Crystal, Case, Theory, Remark, Segregation energy from the same sort of site in bulk CoSi2 (negative if bound) (most stable site) [eV]
Sn substituting for Co at the Σ11 (113)[1-10] symmetric tilt grain boundary in fluorite CoSi2, with 1.07 solute atoms per square nanometre, r2SCAN, not checked against measurements, -0.78